Compound & Symmetry & System & Theory & Remark & E$_{form}$ [eV] \\
\hline
ordered Hf$_{0.25}$Zr$_{0.75}$Sb$_{0.5}$P$_{0.5}$ & P3m1 & neutral Hf-site vacancy, pure-element reservoirs, 32-atom supercell & MACE-MPA-0 (machine-learned potential) & - & 2.65 \\
Pt-Cu-Al compound Pt$_3$Cu$_2$Al$_3$ & P4mm & neutral antisite Pt on the Al sublattice (next to 6 Al, 4 Cu and 2 Pt), pure-element reservoirs, 32-atom supercell & BEEF-vdW & doubtful: it includes the strain energy of another functional's geometry & -0.92 \\
SnGe5Se3Te3 & Cm & neutral Sn interstitial, 36-atom cell, from the pure elements & GGA-PBEsol & doubtful: a label or description may not fit the structure that was computed & 1.80 \\
Rb$_6$AlSb$_3$ (rubidium aluminum antimonide) & P2$_1$/m & neutral Sb-site vacancy (8-fold site), pure-element reservoirs, 40-atom supercell & HSE & doubtful: it includes the strain energy of another functional's geometry & 2.67 \\
Rb$_2$PbTe$_2$ (rubidium lead telluride) & Ibam & neutral Pb-site vacancy, pure-element reservoirs, 30-atom supercell & DFT-LDA & doubtful: it includes the strain energy of another functional's geometry & 1.15 \\
Mg-In-Sn compound Mg$_7$In$_4$Sn & P-3m1 & neutral Mg-site vacancy (site 4 of 4), pure-element reservoirs, 48-atom supercell & mBEEF & doubtful: it includes the strain energy of another functional's geometry & 0.94 \\
MgLaCu2Si2 & C2/m & neutral Mg vacancy, 24-atom cell, from the pure elements & DFT-LDA & doubtful: it includes the strain energy of another functional's geometry & 2.05 \\
SnSi$_4$CGe$_4$ & I-4m2 & neutral antisite Si on the C sublattice, pure-element reservoirs, 50-atom supercell & GGA-PBEsol & - & -2.69 \\
SrSi2-type barium silicide & - & neutral Si-site vacancy, 24-site supercell, μ_Si at the Si-rich limit & PET-OMat-S (machine-learned potential) & - & 0.40 \\
Zr-Ir-Pd-Al compound ZrIrPdAl & F-43m & neutral antisite Zr on the Pd sublattice, pure-element reservoirs, 32-atom supercell & r²SCAN & - & 1.27 \\
Ca-Zn-Ga-Al compound Ca$_2$ZnGa$_4$Al$_3$ & P-4m2 & neutral Ga-site vacancy (site 3 of 3), pure-element reservoirs, 30-atom supercell & PET-OMat-S (machine-learned potential) & - & 1.32 \\
ordered VW$_{0.5}$Mo$_{0.5}$S$_4$ & P-6m2 & neutral antisite Mo on the vanadium sublattice, pure-element reservoirs, 36-atom supercell & r2SCAN+D3(BJ)-ATM & - & 0.52 \\
Mg-Pt-Pd-Au compound Mg$_4$Pt$_2$PdAu & R-3m & neutral Mg-site vacancy (14-fold site), pure-element reservoirs, 32-atom supercell & SevenNet-0 (machine-learned potential) & - & 2.19 \\
RbKMgH$_4$ (rubidium potassium magnesium hydride) & I4mm & neutral antisite K on the Rb sublattice, pure-element reservoirs, 63-atom supercell & PBEsol+D3 & doubtful: it includes the strain energy of another functional's geometry & 0.01 \\
SnSi$_6$CGe$_6$ & P1 & neutral Ge-site vacancy (site 2 of 6), pure-element reservoirs, 28-atom supercell & r²SCAN & - & 2.91 \\
YPo & Fm-3m & neutral Y-site vacancy, 32-site supercell, μ_Y at the Y-rich limit & r2SCAN+SOC & doubtful: it includes the strain energy of another functional's geometry & -0.70 \\